Calculated properties

Be₂PdO₄ (Cmmm, #65) was studied in SCAN+rVV10, where its calculated minimum direct band gap equals 2.258 eV.
TiAuIn (F4̄3m, #216) ((001)-plane biaxial strain: +2%) was studied in mBJ, where its calculated VBM–CBM gap equals 0.42 eV.
Within r²SCAN+D3(BJ), YRhPtZn (F4̄3m, #216) is found to have a mean atomic volume of 16.7 Å³/atom.
rock-salt gallium nitride ((110)-plane biaxial strain: +4.5%, cell clamped out of plane) was studied in hybrid DFT (HSE06), where its calculated minimum direct band gap equals 2.769 eV, its strain energy equals 66.87 meV atom⁻¹ and its average in-plane normal stress (+ tensile, − compressive) equals 23.09 GPa. In experiments on unstrained GaN (2H, P63mc), the band gap is 3.4 eV.
Within OFR2, ZrTiCu (Imma, #74) (remark: doubtful: it includes the strain energy of another functional's geometry) is found to have an E_form of -0.03 eV atom⁻¹.
Within MACE-MPA-0 (machine-learned potential), RbGeH₂ (C2, #5) is found to have an E_form of -0.18 eV atom⁻¹.
Within PET-OMat-S (machine-learned potential), LaTiZnGe₂ (I4̄m2, #119) is found to have an E_form of -0.59 eV atom⁻¹.
Within DFT (r2SCAN), NbTaV (Imma) (+3% shear strain between [100] and [001]) is found to have a wavenumber of the lowest-lying optical phonon at the Brillouin zone centre (negative if imaginary) of 95.81 1/cm.